Calculated properties

[r²SCAN+SOC] HfWN in P3m1, neutral W-on-Hf antisite, 27-atom cell, from the pure elements: E_form = 2.4 eV
[hybrid DFT (HSE06)] TaNb6C3N4 in Cm, neutral B interstitial, 42-atom cell, from the pure elements (remark: doubtful: it includes the strain energy of another functional's geometry): E_form = -2.4 eV
[DFT (PBEsol)] As2 In3 P1 in P21, #4, neutral Vac_{As} (site 1 of 2), 24-atom simulation cell, with respect to the elemental phases: E_form = 2.3 eV
[hybrid DFT (HSE06)] At1 La1 Ni1 O6 in P312, #149, neutral H_{i}, 27-atom simulation cell, with respect to the elemental phases (remark: doubtful: it includes the strain energy of another functional's geometry): E_form = 2.4 eV
[r²SCAN+SOC] RuPt4NiGe4 in Amm2, neutral Ge vacancy (next to 6 Pt and 1 Ru), 30-atom cell, from the pure elements (remark: doubtful: it includes the strain energy of another functional's geometry): E_form = 2.4 eV
[TM] TaTi2SnS8 in C2/m, neutral S vacancy (site 2 of 4), 24-atom cell, from the pure elements (remark: doubtful: it includes the strain energy of another functional's geometry): E_form = 2.9 eV
[SevenNet-0+D3(BJ) (machine-learned potential)] ordered Sn0.25Si0.75O2 in C2, #5, neutral Vac_{O} (site 3 of 4), 24-atom simulation cell, with respect to the elemental phases: E_form = 4.1 eV
[hybrid DFT (HSE06)] Al1 In1 Ni2 Pd2 Ti2 in P-4m2, #115, neutral Vac_{Ti} (8-fold site), 32-atom simulation cell, with respect to the elemental phases (remark: doubtful: it includes the strain energy of another functional's geometry): E_form = 2.5 eV
[SevenNet-l3i5 (machine-learned potential)] Cs2 Sb2 Ti1 in Ibam, #72, neutral Cs_{i}, 30-atom simulation cell, with respect to the elemental phases (remark: doubtful): E_form = -0.6 eV
[r²SCAN+D3(BJ)] TiTaNb2C3 in R3m, neutral Ta-on-Ti antisite, 28-atom cell, from the pure elements: E_form = 0.4 eV
[DFT-LDA] Al1 As1 C2 Nb4 in P-6m2, #187, neutral Al_{i}, 32-atom simulation cell, with respect to the elemental phases (remark: doubtful: it includes the strain energy of another functional's geometry): E_form = 0.7 eV
[DFT (PBEsol)] Cd1 Cs1 N3 O6 in R3, #146, neutral Vac_{N}, 33-atom simulation cell, with respect to the elemental phases: E_form = 1.5 eV
[hybrid DFT (HSE06)] Ti2NbAl9 in I4/mmm, neutral Al-on-Nb antisite, 48-atom cell, from the pure elements (remark: doubtful: it includes the strain energy of another functional's geometry): E_form = 2.7 eV
[PET-OMat-S (machine-learned potential)] Ge2 Pt2 Y1 in P4/nmm, #129, neutral C_{i}, 30-atom simulation cell, with respect to the elemental phases (remark: doubtful): E_form = 2.6 eV
[PET-OMat-S (machine-learned potential)] Ag1 Br3 Rb2 in Pnma, #62, neutral Vac_{Ag}, 48-atom simulation cell, with respect to the elemental phases: E_form = 0.3 eV
[r²SCAN-L] V2RhC in P63/mmc, neutral Rh vacancy, 32-atom cell, from the pure elements (remark: doubtful: it includes the strain energy of another functional's geometry): E_form = 2.7 eV
[vdW-DF-C09] ordered Cs1.5Rb0.5Te in P-4m2, #115, neutral Vac_{Cs} (site 1 of 3), 24-atom simulation cell, with respect to the elemental phases (remark: doubtful: it includes the strain energy of another functional's geometry): E_form = 3.0 eV
[hybrid DFT (HSE06)] Al1 Cu2 Ga1 Pd2 Zr2 in P-4m2, #115, neutral Vac_{Cu}, 32-atom simulation cell, with respect to the elemental phases (remark: doubtful: it includes the strain energy of another functional's geometry): E_form = 0.5 eV
[EAM (force field)] ruthenium metal (Ru), neutral Ru_{i}, 36-atom simulation cell, with respect to the elemental phases: E_form = 5.9 eV
[PET-OMAD-S (machine-learned potential)] Ni5AuSn2 in Ama2, neutral Sn-on-Au antisite, 48-atom cell, from the pure elements: E_form = 0.4 eV
[DFT (r2SCAN)] Au4Cu3In in C2/m, neutral Au-on-In antisite, 32-atom cell, from the pure elements (remark: doubtful): E_form = 0.5 eV
[PET-OMAD-S (machine-learned potential)] Ag3 Ba2 Pd1 Sb4 in P-4m2, #115, neutral H_{i}, 30-atom simulation cell, with respect to the elemental phases: E_form = 0.0 eV
[r²SCAN+SOC] Au1 Sn1 Zr6 in Pm-3, #200, neutral Sn_{Au}, 32-atom simulation cell, with respect to the elemental phases (remark: doubtful: it includes the strain energy of another functional's geometry): E_form = 0.1 eV
[DFT (r2SCAN)] Cr1 Ga3 Rh4 in R-3m, #166, neutral Vac_{Ga} (14-fold site), 32-atom simulation cell, with respect to the elemental phases: E_form = 2.6 eV